First-principles data

Ag₂POF₅ in Imm2, No. 44 by GW (G0W0 from r2SCAN) → calculated E_gap 5.3 eV
TaAu2Cu in P4mm by MS2 → density of states within about 0.2 eV of the Fermi energy 0.628 states/eV per atom